DFT results

* monoclinic Te₈V₅ [C2/m]: r2SCAN density of states within about 0.4 eV of the Fermi energy 0.397 states/eV per atom, spin polarization near the Fermi level 73.92 %, max. atomic spin moment ms 1.984 μB
* Sn3Bi6SbAs2 [C2/m]: vdW-DF2 density of states within about 0.4 eV of the Fermi energy 0.663 states/eV per atom
* orthorhombic Al₃AsGa₃N₅ [Pmm2]: MGGAC density of states within about 0.4 eV of the Fermi energy 0.066 states/eV per atom
* Y3MnAl3SiGe [P-6], spins alternating (10-10) planes: HISS density of states within about 0.4 eV of the Fermi energy 0.320 states/eV per atom, max. atomic spin moment ms 3.857 μB